Q: What does transition-state theory on ωB97M-V//r2SCAN+rVV10 give for the reaction H2O(g) → OH* + H* (dissociative adsorption) at the two atoms of one dimer (bare Ge and bare Ge) on otherwise H-terminated Si(001)-(2×1) (periodic surface cell, 2.36 nm²) (remark: r2SCAN+rVV10 missed its lab check on barriers)?
A: The log10 of the number of barrier crossings per second per free site from the gas at 1 Torr, 400 °C is 1.1, the log10 of the number of barrier crossings per second per free site from the gas at 1 Torr, 600 °C is 1.4, the log10 of the number of barrier crossings per second per free site from the gas at 1 Torr, 800 °C is 1.7, the log10 of the number of barrier crossings per second per free site from the gas at 1 Torr, 1000 °C is 1.9, the log10 of the rate constant in s⁻¹ from the adsorbed state at 400 °C is 6.4 and the log10 of the rate constant in s⁻¹ from the adsorbed state at 600 °C is 7.7.

Task: estimate the transition-state theory on RPBE//r2SCAN+rVV10 result for the reaction SiHCl3(g) → SiHCl2* + Cl* (dissociative adsorption; the two halves go to the two atoms of one dimer) at whichever two nearby dimer atoms give the lowest path (bare Si and bare Si) on biaxially strained (+1.5%) clean Si(001)-(2×1) (periodic surface cell, 2.44 nm²) (remark: r2SCAN+rVV10 missed its lab check on barriers; a barrierless path may exist).
Answer: log10 of the number of barrier crossings per second per free site from the gas at 1 Torr, 400 °C -2.3, log10 of the number of barrier crossings per second per free site from the gas at 1 Torr, 600 °C -1.4, log10 of the number of barrier crossings per second per free site from the gas at 1 Torr, 800 °C -0.9 and log10 of the number of barrier crossings per second per free site from the gas at 1 Torr, 1000 °C -0.5